DFT results

Q: What does r²SCAN give for rhombohedral O6RhSc3 (space group R-3) (temperature: 600 K)?
A: The cubic-to-harmonic force ratio in percent at classical thermal displacements is 21, the percentage contribution of four-phonon processes to the scattering of heat-carrying phonons is 5 and the percentage contribution of tunneling to thermal conductivity is 12.

Task: estimate the r2SCAN+U result for spinel CdCr2O4 (space group Fd-3m) (at 300 K).
Answer: cubic-to-harmonic force ratio in percent at classical thermal displacements 14, percentage contribution of four-phonon processes to the scattering of heat-carrying phonons 3 and percentage contribution of tunneling to thermal conductivity 3